DFT results

With DFT-PBE, we obtain for Cd2AlIn3O8 (R-3m) (+1.2% biaxial strain in the (0001) plane) a mean electron mass of 0.17 electron masses.